Calculated properties

| Compound | Symmetry | Case | Functional | Remark | Result |
|---|---|---|---|---|---|
| clean TiN(100) surface | - | C atom (bonded to 3 H and N; one of 2 alike) of intact adsorbed SiMe3(NMe2), at a coverage of 0.86/nm² | r2SCAN on r2SCAN+rVV10 geometries | the hole is probably overscreened in this small cell | Bader atomic charge q(C) in the core-hole final state, hole charge counted -0.84 e; number of electrons gained by the adsorbate on core-hole formation from Bader analysis, which overestimates the charge transfer 0.57 |
| bare Mo(110) surface | - | C atom (bonded to 3 H and C; C-C 1.53 Å) of intact adsorbed ZnEt2, at a coverage of 0.89/nm² | r2SCAN on r2SCAN+rVV10 geometries | at best metastable, as a reacted form is lower; a charge-transfer final state, so the main line may lie higher | Bader atomic charge q(C) in the core-hole final state, hole charge counted -1.10 e; number of electrons gained by the adsorbate on core-hole formation from Bader analysis, which overestimates the charge transfer 0.52 |
| α-cristobalite SiO2(101) surface with 4.9 Si-CH3 groups per nm² | - | C atom (in C2H6N; bonded to 3 H and N; 4.6 Å above the adsorbate-free surface's top heavy atom; one of 2 alike) of reacted Sn(NMe2)4 (split into C7H21N3Sn (with CH3 from the slab, with no bond to the surface) and C2H6N (on Si)), at a coverage of 0.61/nm² | r2SCAN on r2SCAN+rVV10 geometries | other products may be lower | Bader effective charge of carbon in the ground state 0.34 e; Bader atomic charge q(C) in the core-hole final state, hole charge counted -0.76 e; number of electrons gained by the adsorbate on core-hole formation from Bader analysis, which overestimates the charge transfer 0.17; max–min spread in initial-state C 1s chemical shifts among like atoms 0.10 eV |
| β-Si3N4(0001) with 6.0 NH2 and 6.0 NH per nm² | - | C atom (in C7H14HfN3; bonded to H, 2 C and Hf; one of 5 alike) of the adsorbed product of the step N-Hf(C5H5)(NMe2)2* + N2H4 → N-Hf(C5H5)(NMe2)(NHNH2)* + HNMe2 (earlier: HfCp(NMe2)3 binds at N-H and loses NMe2 as HNMe2), coverage 0.67 per nm² | r2SCAN on r2SCAN+rVV10 geometries | the product may have lower forms | Bader effective charge of carbon in the ground state -0.15 e; Bader atomic charge q(C) in the core-hole final state, hole charge counted -1.26 e; number of electrons gained by the adsorbate on core-hole formation from Bader analysis, which overestimates the charge transfer 0.14; max–min spread in initial-state C 1s chemical shifts among like atoms 0.13 eV |
| bare Ru(0001) surface | - | C atom (bonded to 2 H, and to 3 Ru of the surface) of intact adsorbed CH2, at a coverage of 0.99/nm² | r2SCAN on r2SCAN+rVV10 geometries | - | Bader effective charge of carbon in the ground state -0.52 e; Bader atomic charge q(C) in the core-hole final state, hole charge counted -1.11 e; number of electrons gained by the adsorbate on core-hole formation from Bader analysis, which overestimates the charge transfer 0.99 |
| hydroxylated monoclinic HfO2(-111), with 2.3 terminal OH and 2.3 bridging OH per nm² | - | C atom (bonded to 3 H and C; one of 2 alike) of intact adsorbed AlMe2(OiPr), coverage 0.76 per nm² | r2SCAN on r2SCAN+rVV10 geometries | - | Bader effective charge of carbon in the ground state 0.05 e; Bader atomic charge q(C) in the core-hole final state, hole charge counted -1.09 e; number of electrons gained by the adsorbate on core-hole formation from Bader analysis, which overestimates the charge transfer 0.11; max–min spread in initial-state C 1s chemical shifts among like atoms 0.08 eV |
| bare Cu(111) surface | - | C atom (bonded to 2 H and C, and to Cu of the surface; one of 2 alike) of intact adsorbed C2H4, at a coverage of 1.14/nm² | r2SCAN on r2SCAN+rVV10 geometries | - | Bader effective charge of carbon in the ground state -0.19 e; Bader atomic charge q(C) in the core-hole final state, hole charge counted -1.26 e; number of electrons gained by the adsorbate on core-hole formation from Bader analysis, which overestimates the charge transfer 0.81 |
| non-crystalline Al2O3 carrying 7.2 OH per nm² of surface | - | C atom (bonded to O and 2 C; C-O 1.25 Å, C-C 1.39 to 1.54 Å) of intact adsorbed hexafluoroacetylacetone (enol), at a coverage of 0.90/nm² | r2SCAN on r2SCAN+rVV10 geometries | one small patch, and a learned potential made the glass; the surface is metastable, as it has a lower form | Bader effective charge of carbon in the ground state 0.79 e |
| clean Si(100)-p(2×2) surface with asymmetric dimers | - | C atom (bonded to O and Mo, and to Si of the surface) of intact adsorbed Mo(CO)6, at a coverage of 0.85/nm² | r2SCAN on r2SCAN+rVV10 geometries | at best metastable, as a reacted form is lower; less sure, as electrons probably drifted into a level that the hole pulls down | Bader atomic charge q(C) in the core-hole final state, hole charge counted -0.56 e; number of electrons gained by the adsorbate on core-hole formation from Bader analysis, which overestimates the charge transfer 0.46 |
| 4H-silicon carbide | - | F interstitial, 4H structure, net charge +1 | DFT-r2SCAN | - | Bader charge of one C atom 1.5 Å from the defect center -1.54 e; Bader charge of one Si atom 1.7 Å from the defect center 2.83 e; Bader charge of one C atom 2.3 Å from the defect center -2.73 e; Bader charge of one Si atom 2.4 Å from the defect center 2.75 e; Bader charge of one Si atom 2.5 Å from the defect center 2.75 e; Bader charge of one C atom 2.6 Å from the defect center -2.76 e |
| clean RuAl(110) surface | - | C atom (bonded to 3 C and Ru) of intact adsorbed Ru(EtCp)2, at a coverage of 1.00/nm² | r2SCAN on r2SCAN+rVV10 geometries | partly dissociated, with a bond stretched by over 18%; at best metastable, as a reacted form is lower | Bader effective charge of carbon in the ground state -0.08 e; Bader atomic charge q(C) in the core-hole final state, hole charge counted -1.21 e; number of electrons gained by the adsorbate on core-hole formation from Bader analysis, which overestimates the charge transfer 0.84 |
| non-crystalline InGaZnO4 carrying 6.9 OH per nm² of surface | - | C atom (in C4H10Al; bonded to 2 H, C and Al; C-C 1.53 Å, C-Al 1.97 Å) of reacted AlEt3 (split into C4H10Al (on O) and C2H5 (on Ga)), at a coverage of 0.86/nm² | r2SCAN on r2SCAN+rVV10 geometries | one small patch, and a learned potential made the glass; the surface is metastable, as it has a lower form; other products may be lower | Bader effective charge of carbon in the ground state -0.67 e; Bader atomic charge q(C) in the core-hole final state, hole charge counted -1.32 e; number of electrons gained by the adsorbate on core-hole formation from Bader analysis, which overestimates the charge transfer 0.14 |
| Si2N2O | Cmc21 | C on N's site next to a vacancy of O, charge +1, atom: C with 3 Si at 1.67 to 1.77 Å, part of the defect | DFT-r2SCAN | - | ground-state partial charge on carbon from Bader analysis -2.67 e |
| NiAl | Pm-3m | C off-centre on a vacant Ni site, CsCl type structure, 108-site supercell | DFT-r2SCAN | the lone C has another site of nearly the same energy | Bader charge on C -2.41 e; closest C-Ni contact 1.94 Å; displacement of C from the ideal lattice site 1.14 Å; CN(C) 5; trace of the relaxation volume tensor 2.4 Å³; lowest eigenvalue of the elastic dipole tensor 2.2 eV |
| hydroxylated anatase TiO2(001), with 4.7 terminal OH per nm² | - | C atom (in C5H16NSi, which has no bond to the surface; bonded to 3 H and Si; C-Si 1.85 Å; one of 2 alike) of reacted SiMe3(NMe2) (turned into C5H16NSi (with H from the slab, with no bond to the surface)), coverage 0.78 per nm² | r2SCAN on r2SCAN+rVV10 geometries | the real surface's full reconstruction is left out; other products may be lower | Bader effective charge of carbon in the ground state -0.86 e; Bader atomic charge q(C) in the core-hole final state, hole charge counted -1.45 e; number of electrons gained by the adsorbate on core-hole formation from Bader analysis, which overestimates the charge transfer 0.05; max–min spread in initial-state C 1s chemical shifts among like atoms 0.06 eV |
| gaseous (benzene)(1,3-cyclohexadiene)ruthenium (Ru(C6H6)(chd)) | - | C atom (bonded to H, 2 C and Ru; C-C 1.43 to 1.52 Å, C-Ru 2.16 Å; one of 2 alike), in the isolated-molecule limit | r2SCAN on r2SCAN+rVV10 geometries | - | Bader effective charge of carbon in the ground state -0.08 e; Bader atomic charge q(C) in the core-hole final state, hole charge counted -1.10 e |
| bare W(110) surface | - | C atom (in CH3; bonded to 3 H, and to 3 W of the surface) of the adsorbed product of the step AlMe3 → AlMe2* + Me*, at a coverage of 0.88/nm² | r2SCAN on r2SCAN+rVV10 geometries | the product may have lower forms | Bader effective charge of carbon in the ground state -0.62 e; Bader atomic charge q(C) in the core-hole final state, hole charge counted -1.32 e; number of electrons gained by the adsorbate on core-hole formation from Bader analysis, which overestimates the charge transfer 0.64 |